| formula | space group | functional | result |
|---|---|---|---|
| ScCo5P2 (scandium cobalt phosphide) | Immm, no. 71 | r2SCAN | 3d-projected electron count per Sc site in the occupied bands 2.0; mean energy of the filled scandium 3d states measured from the Fermi level -2.51 eV; 3d-projected electron count per Co site in the occupied bands 7.9; mean energy of the filled cobalt 3d states measured from the Fermi level -2.28 eV; 3p-projected electron count per P site in the occupied bands 3.8; mean energy of the filled phosphorus 3p states measured from the Fermi level -5.58 eV |
| KCuScS3 (potassium copper scandium sulfide) | P21/m, no. 11 | r2SCAN | 3p-projected electron count per K site in the occupied bands 6.0; mean energy of the filled potassium 3p states measured from the Fermi level -13.16 eV; 3d-projected electron count per Cu site in the occupied bands 9.5; mean energy of the filled copper 3d states measured from the Fermi level -2.62 eV; 3d-projected electron count per Sc site in the occupied bands 1.6; 3p-projected electron count per S site in the occupied bands 4.9 |